Simulation summary

GGA-PBEsol run on monoclinic TiZrO4 in #12 finished: formation energy = -3.28 eV atom⁻¹; vs experimental value: TiZrO4 (Pbcn): formation enthalpy = -2024.1 kJ/mol (298 K)
WC run on Cu6InO8 in Fm-3m (remark: doubtful: it includes the strain energy of another functional's geometry) finished: formation energy = -0.74 eV atom⁻¹
GGA-PBEsol run on orthorhombic Ti3Rh6In2Sn in #71 finished: formation energy = -0.72 eV atom⁻¹
SevenNet-0+D3(BJ) (machine-learned potential) run on triclinic C5H9I4Hg2NO2 in #1 finished: formation energy = -0.48 eV atom⁻¹
r2SCAN+SOC run on orthorhombic BaPdP2 in #63 (remark: doubtful: it includes the strain energy of another functional's geometry) finished: formation energy = -0.88 eV atom⁻¹
r2SCAN+rVV10 run on KMn2F7 in Cmmm (remark: doubtful: it includes the strain energy of another functional's geometry) finished: formation energy = -2.91 eV atom⁻¹
HSE run on Na2CaGe in Fm-3m finished: formation energy = -0.09 eV atom⁻¹
OFR2 run on monoclinic Ag3BiSe4 in #12 (remark: doubtful: it includes the strain energy of another functional's geometry) finished: formation energy = -0.18 eV atom⁻¹
WC run on cubic Ag4SbBi in #216 finished: formation energy = 0.08 eV atom⁻¹
r2SCAN+rVV10 run on double perovskite Ba2MgMoO6 finished: formation energy = -2.96 eV atom⁻¹
mBEEF run on tetragonal Hg7STe6 in #119 (remark: doubtful: it includes the strain energy of another functional's geometry) finished: formation energy = -0.23 eV atom⁻¹
GGA-PBEsol run on NaHg2GaO4 in I-42m finished: formation energy = -1.07 eV atom⁻¹
HSE run on tetragonal SrTeSe2 in #99 finished: formation energy = -1.00 eV atom⁻¹
r²SCAN run on tetragonal HfPd2In in #123 finished: formation energy = -0.58 eV atom⁻¹
PET-MAD-S 1.6 (machine-learned potential) run on BaZnGa2In in I-4m2 finished: formation energy = -0.47 eV atom⁻¹
revTPSS run on tetragonal CrPt6Mn in #123 finished: formation energy = -0.31 eV atom⁻¹